First-principles data

formula & symmetry & method & remark & result \\
\hline
ordered Mg$_{0.5}$Zn$_{0.5}$Te & P$\bar{4}$m2, No. 115 & HSE06 & - & computed E$_g$^dir 2.55 eV \\
PbHoCuSe$_3$ & Pnma, No. 62 & HSE06 & 4f levels left out & computed E$_g$^dir 2.15 eV \\
Y6WO12 & R-3 & HSE06 & - & computed E$_g$^dir 4.63 eV; computed band gap with SOC 4.47 eV \\
Ca$_3$TaN$_3$ & Cmcm, No. 63 & HSE06 & - & computed E$_g$^dir 1.19 eV \\
ZnInAsSe & Pmn2$_1$, No. 31 & HSE06 & - & computed E$_g$^dir 1.09 eV \\
SrGd$_2$Se$_4$ & I$\bar{4}$2d, No. 122 & HSE06 & - & computed E$_g$^dir 2.57 eV; computed band gap with SOC 2.36 eV \\
Mg$_3$Al$_2$Se$_6$ & R3, No. 146 & HSE06 & - & computed E$_g$^dir 3.15 eV; computed band gap with SOC 3.09 eV; D$_{calc}$ 3.41 g/cm3; energy relative to the most stable decomposition products 36 meV/atom \\
ordered MgGe$_{0.5}$Si$_{0.5}$N$_2$ & Pmn2$_1$, No. 31 & r2SCAN & - & computed E$_g$^dir 3.07 eV \\